Relaxed structures from a DFT study of CH3CH(CH3)NC(CH2)NC(CH2)CH3 adsorbed on Al/Cu-terminated η2-CuAl(001) (axes b < c < a)

They can include metastable forms and reference structures, such as a clean host or a free molecule. Learned potentials proposed many of the starting structures, and made any amorphous part.

A slab (Al72C8Cu66H14N2), relaxed in rev-vdW-DF2 with the first 96 atoms held:
162
Lattice="12.7364 0 0 -3.9308 11.6078 0 0 0 30" pbc="T T F"
Al 2.988 1.012 6
Al 9.356 1.012 6
Cu 0.957 2.48 6.026
Cu 7.325 2.48 6.026
Al 1.677 4.881 6
Al 8.045 4.881 6
Cu -0.354 6.35 6.026
Cu 6.015 6.35 6.026
Al 0.367 8.75 6
Al 6.735 8.75 6
Cu -1.664 10.219 6.026
Cu 4.704 10.219 6.026
Al 0.236 0.08 6.053
Al 6.604 0.08 6.053
Al -1.074 3.949 6.053
Al 5.294 3.949 6.053
Al -2.385 7.819 6.053
Al 3.984 7.819 6.053
Cu 3.058 3.192 7.314
Cu 9.426 3.192 7.314
Cu 1.748 7.061 7.314
Cu 8.116 7.061 7.314
Cu 0.438 10.931 7.314
Cu 6.806 10.931 7.314
Cu 5.284 1.789 7.399
Cu 11.652 1.789 7.399
Cu 3.973 5.659 7.399
Cu 10.341 5.659 7.399
Cu 2.663 9.528 7.399
Cu 9.031 9.528 7.399
Al 0.909 2.464 8.638
Al 7.277 2.464 8.638
Al -0.401 6.334 8.638
Al 5.967 6.334 8.638
Al -1.711 10.203 8.638
Al 4.657 10.203 8.638
Al 3.487 1.181 8.86
Al 9.855 1.181 8.86
Al 2.177 5.05 8.86
Al 8.545 5.05 8.86
Al 0.866 8.919 8.86
Al 7.235 8.919 8.86
Al 4.754 3.767 9.083
Al 11.123 3.767 9.083
Al 3.444 7.636 9.083
Al 9.812 7.636 9.083
Al 2.134 11.505 9.083
Al 8.502 11.505 9.083
Cu 1.69 0.572 10.321
Cu 8.059 0.572 10.321
Cu 0.38 4.442 10.321
Cu 6.748 4.442 10.321
Cu -0.93 8.311 10.321
Cu 5.438 8.311 10.321
Cu 2.605 3.039 10.406
Cu 8.974 3.039 10.406
Cu 1.295 6.908 10.406
Cu 7.663 6.908 10.406
Cu -0.015 10.777 10.406
Cu 6.353 10.777 10.406
Al 3.986 1.35 11.72
Al 10.354 1.35 11.72
Al 0.37 2.282 11.668
Al 6.738 2.282 11.668
Cu 4.707 3.75 11.694
Cu 11.075 3.75 11.694
Al 2.676 5.219 11.72
Al 9.044 5.219 11.72
Al -0.941 6.151 11.668
Al 5.427 6.151 11.668
Cu 3.397 7.62 11.694
Cu 9.765 7.62 11.694
Al 1.366 9.088 11.72
Al 7.734 9.088 11.72
Al -2.251 10.02 11.668
Al 4.117 10.02 11.668
Cu 2.086 11.489 11.694
Cu 8.455 11.489 11.694
Cu 1.75 0.593 12.982
Cu 8.119 0.593 12.982
Cu 0.44 4.462 12.982
Cu 6.808 4.462 12.982
Cu -0.87 8.331 12.982
Cu 5.498 8.331 12.982
Cu 2.666 3.059 13.067
Cu 9.034 3.059 13.067
Cu 1.355 6.928 13.067
Cu 7.723 6.928 13.067
Cu 0.045 10.798 13.067
Cu 6.413 10.798 13.067
Al 4.659 3.734 14.305
Al 11.028 3.734 14.305
Al 3.349 7.604 14.305
Al 9.717 7.604 14.305
Al 2.039 11.473 14.305
Al 8.407 11.473 14.305
Al 7.211 2.444 14.541
Al -1.787 10.175 14.515
Al 4.593 10.179 14.542
Al 0.892 2.472 14.608
Al -0.401 6.328 14.633
Al 5.907 6.305 14.552
Al 2.141 5.039 14.746
Al 0.808 8.933 14.746
Al 3.451 1.131 14.752
Al 9.792 1.163 14.752
Al 8.481 5.022 14.788
Al 7.17 8.897 14.771
Cu 11.779 1.873 16.023
Cu 1.214 0.444 16.14
Cu 5.433 1.851 16.078
Cu 4.122 5.71 16.084
Cu 10.501 5.655 16.063
Cu 2.815 9.569 16.078
Cu 9.189 9.572 16.055
Cu 7.595 0.418 16.162
Cu -0.075 4.304 16.154
Cu 6.281 4.272 16.194
Cu -1.388 8.116 16.155
Cu 4.96 8.143 16.175
Al 3.91 3.502 17.144
Al 2.598 7.343 17.139
Al 9.064 7.356 17.108
Al 1.364 11.245 17.137
Al 7.721 11.237 17.075
Cu 0.684 8.839 17.244
Al -1.284 10.358 17.229
Cu 3.309 1.134 17.255
Cu 9.721 1.132 17.267
Al 7.792 2.627 17.275
Cu 1.964 5.009 17.256
Cu 8.429 4.986 17.327
Al 6.4 6.463 17.316
Cu 7.08 8.851 17.284
Al 5.077 10.345 17.311
Al 10.548 3.528 17.499
Al 1.222 2.583 17.554
Al -0.183 6.427 17.73
H -0.488 1.495 19.017
N 11.367 3.995 19.215
C 0.249 2.221 19.384
H -1.914 9.137 19.367
N -1.035 6.334 19.455
C 10.876 5.261 19.71
H 0.546 8.643 19.745
C -0.324 3.453 19.837
H 9.558 8.032 19.945
H 0.962 1.773 20.084
C -2.205 8.477 20.2
C 9.676 5.236 20.353
H 1.127 4.859 20.513
C -1.121 7.424 20.459
H 9.207 4.277 20.569
H 9.188 6.134 20.721
C 0.238 8.095 20.654
H 1.02 7.357 20.886
C 0.376 4.176 20.95
H -2.344 9.11 21.091
H -1.384 6.921 21.41
H 0.186 8.823 21.477
H 0.899 3.462 21.597
H -0.314 4.783 21.55

A slab (Al72C8Cu66H14N2), relaxed in rev-vdW-DF2 with the first 96 atoms held:
162
Lattice="12.7364 0 0 -3.9308 11.6078 0 0 0 30" pbc="T T F"
Al 2.988 1.012 6
Al 9.356 1.012 6
Cu 0.957 2.48 6.026
Cu 7.325 2.48 6.026
Al 1.677 4.881 6
Al 8.045 4.881 6
Cu -0.354 6.35 6.026
Cu 6.015 6.35 6.026
Al 0.367 8.75 6
Al 6.735 8.75 6
Cu -1.664 10.219 6.026
Cu 4.704 10.219 6.026
Al 0.236 0.08 6.053
Al 6.604 0.08 6.053
Al -1.074 3.949 6.053
Al 5.294 3.949 6.053
Al -2.385 7.819 6.053
Al 3.984 7.819 6.053
Cu 3.058 3.192 7.314
Cu 9.426 3.192 7.314
Cu 1.748 7.061 7.314
Cu 8.116 7.061 7.314
Cu 0.438 10.931 7.314
Cu 6.806 10.931 7.314
Cu 5.284 1.789 7.399
Cu 11.652 1.789 7.399
Cu 3.973 5.659 7.399
Cu 10.341 5.659 7.399
Cu 2.663 9.528 7.399
Cu 9.031 9.528 7.399
Al 0.909 2.464 8.638
Al 7.277 2.464 8.638
Al -0.401 6.334 8.638
Al 5.967 6.334 8.638
Al -1.711 10.203 8.638
Al 4.657 10.203 8.638
Al 3.487 1.181 8.86
Al 9.855 1.181 8.86
Al 2.177 5.05 8.86
Al 8.545 5.05 8.86
Al 0.866 8.919 8.86
Al 7.235 8.919 8.86
Al 4.754 3.767 9.083
Al 11.123 3.767 9.083
Al 3.444 7.636 9.083
Al 9.812 7.636 9.083
Al 2.134 11.505 9.083
Al 8.502 11.505 9.083
Cu 1.69 0.572 10.321
Cu 8.059 0.572 10.321
Cu 0.38 4.442 10.321
Cu 6.748 4.442 10.321
Cu -0.93 8.311 10.321
Cu 5.438 8.311 10.321
Cu 2.605 3.039 10.406
Cu 8.974 3.039 10.406
Cu 1.295 6.908 10.406
Cu 7.663 6.908 10.406
Cu -0.015 10.777 10.406
Cu 6.353 10.777 10.406
Al 3.986 1.35 11.72
Al 10.354 1.35 11.72
Al 0.37 2.282 11.668
Al 6.738 2.282 11.668
Cu 4.707 3.75 11.694
Cu 11.075 3.75 11.694
Al 2.676 5.219 11.72
Al 9.044 5.219 11.72
Al -0.941 6.151 11.668
Al 5.427 6.151 11.668
Cu 3.397 7.62 11.694
Cu 9.765 7.62 11.694
Al 1.366 9.088 11.72
Al 7.734 9.088 11.72
Al -2.251 10.02 11.668
Al 4.117 10.02 11.668
Cu 2.086 11.489 11.694
Cu 8.455 11.489 11.694
Cu 1.75 0.593 12.982
Cu 8.119 0.593 12.982
Cu 0.44 4.462 12.982
Cu 6.808 4.462 12.982
Cu -0.87 8.331 12.982
Cu 5.498 8.331 12.982
Cu 2.666 3.059 13.067
Cu 9.034 3.059 13.067
Cu 1.355 6.928 13.067
Cu 7.723 6.928 13.067
Cu 0.045 10.798 13.067
Cu 6.413 10.798 13.067
Al 4.659 3.734 14.305
Al 11.028 3.734 14.305
Al 3.349 7.604 14.305
Al 9.717 7.604 14.305
Al 2.039 11.473 14.305
Al 8.407 11.473 14.305
Al 0.848 2.448 14.549
Al 7.21 2.44 14.527
Al -0.466 6.31 14.542
Al -1.775 10.178 14.546
Al 5.959 6.336 14.623
Al 4.642 10.192 14.605
Al 7.205 8.908 14.736
Al 3.423 1.156 14.768
Al 9.796 1.198 14.753
Al 2.108 5.036 14.782
Al 8.508 5.006 14.752
Al 0.805 8.894 14.759
Cu 2.817 9.53 16.032
Cu 7.598 0.387 16.148
Cu 5.434 1.849 16.054
Cu 11.805 1.835 16.077
Cu 6.272 4.316 16.148
Cu 10.489 5.717 16.078
Cu 4.095 5.76 16.05
Cu 4.994 8.154 16.136
Cu 9.187 9.57 16.083
Cu 1.206 0.409 16.179
Cu -0.082 4.298 16.182
Cu -1.394 8.143 16.174
Al 3.977 3.532 17.087
Al 10.349 3.507 17.14
Al 1.351 11.237 17.074
Al 7.67 11.205 17.14
Al 8.976 7.351 17.152
Cu 7.049 8.834 17.237
Cu 3.321 1.135 17.279
Cu 9.681 1.112 17.256
Al 1.33 2.623 17.318
Al 7.696 2.599 17.262
Cu 2.049 5.033 17.324
Cu 8.355 4.999 17.254
Al 0.111 6.513 17.281
Cu 0.741 8.865 17.278
Al -1.285 10.337 17.311
Al 2.873 7.459 17.535
Al 4.973 10.297 17.553
Al 6.211 6.434 17.662
H 2.952 10.07 19.014
N 3.844 7.574 19.245
H 5.286 3.192 19.267
N 5.547 5.933 19.38
C 3.982 9.975 19.381
H 7.274 4.854 19.575
C 4.264 6.272 19.738
C 4.319 8.662 19.846
C 6.324 4.929 20.144
H 4.253 10.779 20.073
C 5.763 3.501 20.211
H 6.588 2.794 20.401
C 3.311 5.559 20.398
H 6.327 8.39 20.502
H 2.36 6.036 20.63
H 3.47 4.546 20.751
C 5.329 8.555 20.946
H 5.031 3.371 21.02
C 6.689 5.415 21.549
H 7.251 6.358 21.511
H 5.359 9.48 21.534
H 5.12 7.703 21.604
H 7.32 4.663 22.047
H 5.789 5.56 22.166

A slab (Al72C8Cu66H14N2), relaxed in rev-vdW-DF2 with the first 96 atoms held:
162
Lattice="12.7364 0 0 -3.9308 11.6078 0 0 0 30" pbc="T T F"
Al 2.988 1.012 6
Al 9.356 1.012 6
Cu 0.957 2.48 6.026
Cu 7.325 2.48 6.026
Al 1.677 4.881 6
Al 8.045 4.881 6
Cu -0.354 6.35 6.026
Cu 6.015 6.35 6.026
Al 0.367 8.75 6
Al 6.735 8.75 6
Cu -1.664 10.219 6.026
Cu 4.704 10.219 6.026
Al 0.236 0.08 6.053
Al 6.604 0.08 6.053
Al -1.074 3.949 6.053
Al 5.294 3.949 6.053
Al -2.385 7.819 6.053
Al 3.984 7.819 6.053
Cu 3.058 3.192 7.314
Cu 9.426 3.192 7.314
Cu 1.748 7.061 7.314
Cu 8.116 7.061 7.314
Cu 0.438 10.931 7.314
Cu 6.806 10.931 7.314
Cu 5.284 1.789 7.399
Cu 11.652 1.789 7.399
Cu 3.973 5.659 7.399
Cu 10.341 5.659 7.399
Cu 2.663 9.528 7.399
Cu 9.031 9.528 7.399
Al 0.909 2.464 8.638
Al 7.277 2.464 8.638
Al -0.401 6.334 8.638
Al 5.967 6.334 8.638
Al -1.711 10.203 8.638
Al 4.657 10.203 8.638
Al 3.487 1.181 8.86
Al 9.855 1.181 8.86
Al 2.177 5.05 8.86
Al 8.545 5.05 8.86
Al 0.866 8.919 8.86
Al 7.235 8.919 8.86
Al 4.754 3.767 9.083
Al 11.123 3.767 9.083
Al 3.444 7.636 9.083
Al 9.812 7.636 9.083
Al 2.134 11.505 9.083
Al 8.502 11.505 9.083
Cu 1.69 0.572 10.321
Cu 8.059 0.572 10.321
Cu 0.38 4.442 10.321
Cu 6.748 4.442 10.321
Cu -0.93 8.311 10.321
Cu 5.438 8.311 10.321
Cu 2.605 3.039 10.406
Cu 8.974 3.039 10.406
Cu 1.295 6.908 10.406
Cu 7.663 6.908 10.406
Cu -0.015 10.777 10.406
Cu 6.353 10.777 10.406
Al 3.986 1.35 11.72
Al 10.354 1.35 11.72
Al 0.37 2.282 11.668
Al 6.738 2.282 11.668
Cu 4.707 3.75 11.694
Cu 11.075 3.75 11.694
Al 2.676 5.219 11.72
Al 9.044 5.219 11.72
Al -0.941 6.151 11.668
Al 5.427 6.151 11.668
Cu 3.397 7.62 11.694
Cu 9.765 7.62 11.694
Al 1.366 9.088 11.72
Al 7.734 9.088 11.72
Al -2.251 10.02 11.668
Al 4.117 10.02 11.668
Cu 2.086 11.489 11.694
Cu 8.455 11.489 11.694
Cu 1.75 0.593 12.982
Cu 8.119 0.593 12.982
Cu 0.44 4.462 12.982
Cu 6.808 4.462 12.982
Cu -0.87 8.331 12.982
Cu 5.498 8.331 12.982
Cu 2.666 3.059 13.067
Cu 9.034 3.059 13.067
Cu 1.355 6.928 13.067
Cu 7.723 6.928 13.067
Cu 0.045 10.798 13.067
Cu 6.413 10.798 13.067
Al 4.659 3.734 14.305
Al 11.028 3.734 14.305
Al 3.349 7.604 14.305
Al 9.717 7.604 14.305
Al 2.039 11.473 14.305
Al 8.407 11.473 14.305
Al 7.212 2.445 14.541
Al -1.786 10.175 14.516
Al 4.594 10.179 14.542
Al 0.892 2.471 14.608
Al -0.401 6.328 14.632
Al 5.908 6.305 14.552
Al 2.142 5.039 14.745
Al 0.809 8.933 14.744
Al 3.452 1.131 14.752
Al 9.793 1.163 14.752
Al 8.482 5.023 14.787
Al 7.17 8.897 14.771
Cu 11.778 1.875 16.024
Cu 1.214 0.442 16.139
Cu 5.433 1.85 16.077
Cu 4.123 5.709 16.082
Cu 10.502 5.655 16.064
Cu 2.816 9.57 16.077
Cu 9.19 9.571 16.056
Cu 7.596 0.419 16.162
Cu -0.074 4.304 16.153
Cu 6.282 4.271 16.193
Cu -1.387 8.115 16.155
Cu 4.961 8.142 16.175
Al 3.913 3.5 17.144
Al 2.599 7.341 17.136
Al 9.068 7.357 17.114
Al 1.366 11.245 17.137
Al 7.722 11.238 17.074
Cu 0.686 8.84 17.241
Al -1.284 10.357 17.23
Cu 3.31 1.132 17.254
Cu 9.722 1.133 17.268
Al 7.793 2.627 17.276
Cu 1.967 5.007 17.254
Cu 8.43 4.985 17.323
Al 6.403 6.463 17.315
Cu 7.081 8.851 17.284
Al 5.079 10.346 17.31
Al 10.551 3.532 17.506
Al 1.223 2.581 17.552
Al -0.175 6.426 17.727
H -0.49 1.494 19.015
N 11.376 3.998 19.22
C 0.251 2.216 19.381
H -1.866 9.147 19.383
N -1.009 6.336 19.458
C 10.897 5.268 19.721
H 0.59 8.638 19.736
C -0.316 3.451 19.837
H 9.603 8.05 19.97
H 0.963 1.764 20.078
C -2.155 8.487 20.218
C 9.709 5.25 20.381
H 1.142 4.851 20.506
C -1.076 7.425 20.464
H 9.232 4.296 20.599
C 0.289 8.087 20.645
H 9.232 6.153 20.756
C 0.393 4.169 20.948
H 1.069 7.344 20.864
H -2.282 9.118 21.111
H -1.333 6.923 21.417
H 0.251 8.812 21.472
H 0.919 3.452 21.59
H -0.292 4.776 21.553

A slab (Al72C8Cu66H14N2), relaxed in rev-vdW-DF2 with the first 96 atoms held:
162
Lattice="12.7364 0 0 -3.9308 11.6078 0 0 0 30" pbc="T T F"
Al 2.988 1.012 6
Al 9.356 1.012 6
Cu 0.957 2.48 6.026
Cu 7.325 2.48 6.026
Al 1.677 4.881 6
Al 8.045 4.881 6
Cu -0.354 6.35 6.026
Cu 6.015 6.35 6.026
Al 0.367 8.75 6
Al 6.735 8.75 6
Cu -1.664 10.219 6.026
Cu 4.704 10.219 6.026
Al 0.236 0.08 6.053
Al 6.604 0.08 6.053
Al -1.074 3.949 6.053
Al 5.294 3.949 6.053
Al -2.385 7.819 6.053
Al 3.984 7.819 6.053
Cu 3.058 3.192 7.314
Cu 9.426 3.192 7.314
Cu 1.748 7.061 7.314
Cu 8.116 7.061 7.314
Cu 0.438 10.931 7.314
Cu 6.806 10.931 7.314
Cu 5.284 1.789 7.399
Cu 11.652 1.789 7.399
Cu 3.973 5.659 7.399
Cu 10.341 5.659 7.399
Cu 2.663 9.528 7.399
Cu 9.031 9.528 7.399
Al 0.909 2.464 8.638
Al 7.277 2.464 8.638
Al -0.401 6.334 8.638
Al 5.967 6.334 8.638
Al -1.711 10.203 8.638
Al 4.657 10.203 8.638
Al 3.487 1.181 8.86
Al 9.855 1.181 8.86
Al 2.177 5.05 8.86
Al 8.545 5.05 8.86
Al 0.866 8.919 8.86
Al 7.235 8.919 8.86
Al 4.754 3.767 9.083
Al 11.123 3.767 9.083
Al 3.444 7.636 9.083
Al 9.812 7.636 9.083
Al 2.134 11.505 9.083
Al 8.502 11.505 9.083
Cu 1.69 0.572 10.321
Cu 8.059 0.572 10.321
Cu 0.38 4.442 10.321
Cu 6.748 4.442 10.321
Cu -0.93 8.311 10.321
Cu 5.438 8.311 10.321
Cu 2.605 3.039 10.406
Cu 8.974 3.039 10.406
Cu 1.295 6.908 10.406
Cu 7.663 6.908 10.406
Cu -0.015 10.777 10.406
Cu 6.353 10.777 10.406
Al 3.986 1.35 11.72
Al 10.354 1.35 11.72
Al 0.37 2.282 11.668
Al 6.738 2.282 11.668
Cu 4.707 3.75 11.694
Cu 11.075 3.75 11.694
Al 2.676 5.219 11.72
Al 9.044 5.219 11.72
Al -0.941 6.151 11.668
Al 5.427 6.151 11.668
Cu 3.397 7.62 11.694
Cu 9.765 7.62 11.694
Al 1.366 9.088 11.72
Al 7.734 9.088 11.72
Al -2.251 10.02 11.668
Al 4.117 10.02 11.668
Cu 2.086 11.489 11.694
Cu 8.455 11.489 11.694
Cu 1.75 0.593 12.982
Cu 8.119 0.593 12.982
Cu 0.44 4.462 12.982
Cu 6.808 4.462 12.982
Cu -0.87 8.331 12.982
Cu 5.498 8.331 12.982
Cu 2.666 3.059 13.067
Cu 9.034 3.059 13.067
Cu 1.355 6.928 13.067
Cu 7.723 6.928 13.067
Cu 0.045 10.798 13.067
Cu 6.413 10.798 13.067
Al 4.659 3.734 14.305
Al 11.028 3.734 14.305
Al 3.349 7.604 14.305
Al 9.717 7.604 14.305
Al 2.039 11.473 14.305
Al 8.407 11.473 14.305
Al 0.85 2.472 14.528
Al -0.493 6.319 14.523
Al 5.914 6.308 14.546
Al 4.604 10.184 14.544
Al 7.227 2.447 14.551
Al -1.721 10.168 14.567
Al 9.808 1.17 14.747
Al 7.188 8.905 14.748
Al 3.466 1.17 14.764
Al 8.5 5.034 14.787
Al 2.128 5.064 14.751
Al 0.815 8.863 14.786
Cu 1.273 0.456 15.952
Cu 5.453 1.865 16.099
Cu 11.815 1.85 16.056
Cu -0.042 4.289 16.067
Cu 10.536 5.65 16.124
Cu 4.133 5.72 16.075
Cu 2.816 9.589 16.065
Cu 9.205 9.601 16.057
Cu 7.609 0.417 16.167
Cu 6.313 4.275 16.189
Cu -1.413 8.183 16.196
Cu 4.975 8.152 16.167
Al 9.087 7.37 17.139
Al 1.327 11.258 17.099
Cu 9.769 1.117 17.246
Al 3.961 3.525 17.157
Al 2.671 7.406 17.153
Cu 7.102 8.85 17.236
Cu 3.281 1.184 17.276
Al 7.838 2.616 17.285
Cu 2.011 5.016 17.267
Cu 8.462 4.97 17.316
Al 0.039 6.511 17.254
Al 6.436 6.465 17.303
Cu 0.663 8.932 17.308
Al 5.157 10.365 17.279
Al 7.896 11.265 17.312
Al 1.237 2.607 17.427
Al -1.406 10.402 17.482
Al 10.618 3.51 17.583
N 2.198 0.081 18.965
H -0.274 4.383 18.97
N 0.586 1.882 19.169
C 0.882 0.512 19.265
C -0.996 3.692 19.438
C 8.662 11.177 19.398
H 8.942 10.138 19.573
H 0.142 11.297 19.746
H 7.696 11.474 19.807
C -0.413 2.465 19.876
H 3.613 2.125 20.11
C 3.101 0.01 20.166
H 11.121 4.188 20.194
H -1.386 9.569 20.659
C 3.299 1.365 20.841
H 10.797 1.448 21.025
C 11.805 1.875 21.16
C -1.28 10.545 21.158
H 2.376 1.718 21.328
H -0.279 1.093 21.565
H 4.078 1.283 21.614
H -2.242 10.803 21.627
H 11.706 2.683 21.899
H -0.531 10.439 21.958
